DFT results

Crystal	Symmetry	System	Theory	E_surf [J m⁻²]
(1 0 2)-oriented AgCd2AlTe4 surface	I-4, No. 82	-	r2SCAN meta-GGA	0.30
TcFe6Si	Cmmm	(021) surface	r2SCAN meta-GGA	2.34